Q: What does r2SCAN+rVV10 give for PbI<sub>2</sub> (lead iodide) (I4<sub>1</sub>/amd)?
A: The net magnetic moment is 0.00 μB/atom.

Q: What does HSE give for Bi<sub>2</sub>SbAsO<sub>8</sub> (P-1)?
A: The net magnetic moment is 0.00 μB/atom.

Task: estimate the r²SCAN result for Rb2Au (P42/mnm).
Answer: net magnetic moment 0.22 μB/atom

Task: estimate the r²SCAN result for ScNi<sub>4</sub>As<sub>2</sub> (Cmmm).
Answer: net magnetic moment 0.00 μB/atom

Q: What does r²SCAN give for Ba8O7(O2) (R-3m)?
A: The net magnetic moment is 0.00 μB/atom.

Q: What does r2SCAN+rVV10 give for TlAgI<sub>2</sub> (I4/mcm)?
A: The net magnetic moment is 0.00 μB/atom.

Q: What does r2SCAN+rVV10 give for trigonal NaSc2B3 (P-3m1)?
A: The net magnetic moment is 0.00 μB/atom.

Task: estimate the r²SCAN result for CsRh<sub>10</sub>Al<sub>8</sub>Te<sub>2</sub> (Amm2) (remark: the magnetic order is undecided).
Answer: net magnetic moment 0.01 μB/atom

Q: What does r2SCAN+rVV10 give for Si<sub>4</sub>O<sub>5</sub>(PO<sub>4</sub>)<sub>2</sub> (P1)?
A: The net magnetic moment is 0.00 μB/atom.

Task: estimate the r²SCAN result for Ti<sub>2</sub>Pt<sub>3</sub>AuAl<sub>14</sub> (Amm2).
Answer: net magnetic moment 0.00 μB/atom

Task: estimate the r²SCAN result for Ni<sub>5</sub>Cu<sub>10</sub>BN (P3m1) (remark: the magnetic order is undecided).
Answer: net magnetic moment 0.18 μB/atom

Q: What does r²SCAN give for MgGaF5 (C2/c)?
A: The net magnetic moment is 0.00 μB/atom.

Task: estimate the r²SCAN result for CsPt<sub>50</sub> (I4/m) (remark: the magnetic order is undecided).
Answer: net magnetic moment 0.24 μB/atom

Task: estimate the r2SCANh result for CuIn15WSi7O40 (Pm).
Answer: net magnetic moment 0.00 μB/atom

Q: What does r²SCAN give for Rb<sub>2</sub>HgCdF<sub>6</sub> (I4/m)?
A: The net magnetic moment is 0.00 μB/atom.

Q: What does r2SCAN+rVV10 give for LiCa<sub>2</sub>AsSe (P6<sub>3</sub>/mmc)?
A: The net magnetic moment is 0.00 μB/atom.